Formula, Space group, Case, Theory, Spin density integrated over the atom's Voronoi cell [electrons]
zinc-blende GaAs, F-43m, "Na on Ga's site, charge -1, spin 1/2, about C3v symmetry, nucleus: Ga with 4 As at 2.44 to 2.46 Å, 2.44 Å from the atom with the most spin, mean of 3 alike", DD-PBE0 on HSE06 geometries, 0.003
zinc-blende GaP, F-43m, "substitutional Os on the Ga site, charge 0, spin 1/2, about C3v symmetry, nucleus: P with 4 Ga at 2.36 Å, 5.88 Å from the atom with the most spin, mean of 3 alike", r2SCAN on HSE06 geometries, 0.012